First-principles data

Calculations on one Ni atom on free-standing pristine monolayer 1H-MoS2, at 6% biaxial tension (where it lands, in a periodic sheet of 81 atoms) with r²SCAN+rVV10 yield an E_HOMO vs. vacuum level on the side with the atom of -5.74 eV and a lowest unoccupied eigenvalue aligned to the electrostatic vacuum potential on the atom's side of -5.19 eV. Calculations on a freestanding (001)-oriented HfO2 thin film 8 cation layers thick, cut from the ferroelectric orthorhombic Pca2_1 phase (polar axis c, with 2 H2O taken up on each face per 26 Å² cell, faces named by its polarization as cut) with PBEsol on r²SCAN+rVV10 geometries (remark: not checked against measurements; the film left that phase as it relaxed, and what it became depends on the search; sensitive to the arrangement of H) yield a vacuum level on the side the polarization points toward minus that on the opposite side of -0.45 eV.